rhombohedral Pd4Y3 (R-3, rhombohedral) was studied in DFT (r2SCAN), where its volume equals 20.6 Å^3/atom.
Within DFT (PBEsol), Ti6Ga2C (P4/mmm) is found to have a volume of 14.7 Å^3/atom.
cubic ZrGe7F32 (I-43m, cubic) was studied in optB86b-vdW, where its magnetization M equals 0.00 Bohr magnetons per atom.
Within DFT (r2SCAN), the V_Sr⁰ defect in orthorhombic PdMg2Sr (Cmcm, orthorhombic) is found to have a change in net magnetic moment per vacancy of 0.00 Bohr magnetons.
Within DFT (r2SCAN), a (10-1)-oriented monoclinic Zr6CN2 surface (C2/m, monoclinic) is found to have a vacuum work function of 3.48 eV.
trigonal AlGaN2 (P3m1, trigonal) was studied in evGW0, where its calculated band gap equals 4.92 eV.
a (11-3)-oriented monoclinic Pd2Sr2Sb surface (C2/c, monoclinic) was studied in DFT (r2SCAN), where its surface energy per unit area equals 0.70 J/m^2.
Within DFT (r2SCAN), orthorhombic SmKF4 (Pnma, orthorhombic) is found to have a ΔEf of -4.03 eV/atom.
Within DFT (r2SCAN), beta1-trinickel silicide is found to have a ρ of 8.17 g/cm3, an energy above the convex hull of competing phases of -20 meV/atom, a cohesion energy of 5.08 eV/atom and a density of states at the Fermi level of 0.51 per eV per atom. In experiments on it, the density is 7.87 g/cm³.
orthorhombic Au2PdY (Pmmn, orthorhombic) was studied in DFT (r2SCAN), where its magnetization M equals 0.00 Bohr magnetons per atom.
orthorhombic AlCsSiO4 (Pnma, orthorhombic) was studied in hybrid DFT (HSE06), where its calculated band gap equals 6.30 eV.
Within RPBE, a (010)-oriented monoclinic CdAg2GeTeSe3 surface (Cm, monoclinic) (remark: on (010), next to Ag, Cd and Se) is found to have a RPBE dissociative adsorption energy of H2 (adjacent fragments) of 0.47 eV.
Within DFT (r2SCAN), triclinic WTi3Bi6O18 (P1, triclinic) is found to have a ΔEf of -2.15 eV/atom.
monoclinic Bi3TeSe3 (P2_1/m, monoclinic) was studied in r2SCAN+rVV10, where its lowest energy change on exchanging the positions of two dissimilar atoms equals 0.99 eV.
Within r2SCANh, monoclinic In32O47S (C2, monoclinic) is found to have a calculated band gap of 2.18 eV.
Within DFT (r2SCAN), monoclinic ZrY4N5 (C2/m, monoclinic) is found to have a ρ of 6.13 g/cm3, an energy above the convex hull of competing phases of 2 meV/atom, a cohesion energy of 6.58 eV/atom and a density of states at the Fermi level of 0.14 per eV per atom.
Within r2SCAN+U, MnFe7(AsO4)8 (Pm) (remark: the magnetic order is undecided) is found to have a magnetization M of 0.02 Bohr magnetons per atom.
Within r2SCAN+rVV10, monoclinic Sr5As2P6 (C2/m, monoclinic) is found to have a magnetization M of 0.00 Bohr magnetons per atom.
Within DFT (r2SCAN), cubic FeMg6O8 (Fm-3m, cubic) is found to have a G of 104 GPa and a Young's modulus E of 253 GPa.
Within RPBE, the (110) surface of Co2ZnGe (Fm-3m) is found to have a DFT-RPBE adsorption energy Ead of molecularly adsorbed H2S of -0.27 eV.
Within DFT (r2SCAN), cubic Ir6La4O19 (I23, cubic) is found to have a ρ of 8.98 g/cm3, an energy above the convex hull of competing phases of 19 meV/atom and a cohesion energy of 5.78 eV/atom.
Within r2SCAN+rVV10, without spin-orbit coupling, averaged at 300 K, over all directions, tetragonal Sr8As5I (I-4, tetragonal) is found to have a ⟨mh*⟩ of 0.84 m₀.
tetragonal TlPd5P (P4/mmm, tetragonal) was studied in DFT (r2SCAN), where its ΔEf equals -0.45 eV/atom.
Within DFT (r2SCAN), a (010)-oriented orthorhombic NiCeSi2 surface (Cmcm, orthorhombic) (slab: large) is found to have an E_ads of CH3 (r2SCAN) of 0.09 eV.